DFT results

When Si at the Σ11 (332)[1-10] symmetric tilt grain boundary in bcc Mo (substituting on the most compressed Mo site, one solute atom per 0.93 nm²) is calculated with r²SCAN (remark: this method missed its lab check), the energy of the segregated solute minus that of the solute on a substitutional site in bulk Mo is 0.14 eV.